With r²SCAN, we obtain for the a-Ge<sub>0.9</sub>Zr<sub>0.1</sub>O<sub>2</sub>–gallium nitride interface (remark: a learned potential made the glass) a gate insulator density ρ<sub>ins</sub> of 3.61 g/cm³ and an optical dielectric constant of the insulator of 2.65.
Calculations on a hafnium (0001)/hafnium carbide (110) stack with r2SCAN+rVV10 yield an ideal work of separation (W<sub>sep</sub>) of 4.89 J/m², a work of adhesion (lesser of the work of separation and twice the metal surface energy) of 4.33 J/m², a contact angle (CA) of 0 degrees and an interlayer distance at the interface of 1.88 Å.
With a dielectric-dependent hybrid+SOC, we obtain for the junction between β-Al<sub>0.25</sub>In<sub>0.25</sub>Ga<sub>1.5</sub>O<sub>3</sub> and β-Al<sub>0.75</sub>In<sub>0.5</sub>Ga<sub>0.75</sub>O<sub>3</sub> on β-Ga<sub>2</sub>O<sub>3</sub>(−201) (remark: this method failed a lab check: barrier for holes) a VBO (first layer − the second layer) of -0.164 eV.
With r2SCAN+rVV10, we obtain for cubic niobium nitride (100)/trigonal boron oxide (01-11) (remark: this method failed a lab check: work of separation) a separation work of 0.546 J/m².
With r2SCAN+rVV10 with HSE06 band edges, we obtain for cubic potassium magnesium fluoride (110) deposited on orthorhombic ScAlN<sub>2</sub> (110) [wurtzite (10-10)] a VBO (film − the substrate) of -5.70 eV and a CBO (film − the substrate) of -0.108 eV.
Calculations on 1L-WSi<sub>2</sub>N<sub>4</sub>/1L-zirconium nitride bromide with r2SCAN+rVV10 yield an E<sub>b</sub> of 17.4 meV/Å^2, a van der Waals gap of 3.37 Å and an interface dipole of -0.0287 eV.
Calculations on an Ir<sub>3</sub>Rh electrode on a-HfO<sub>2</sub> with r2SCAN with HSE06 band edges (remark: a learned potential made the glass; doubtful) yield a p-type SBH of 3.12 eV.
With r2SCAN+rVV10 with HSE06 band edges, we obtain for Fm-3m ZrO2(111) on R-3m SnSb2Te4(0001) a VBO (film − the substrate) of -2.60 eV and a CBO (film − the substrate) of 2.18 eV.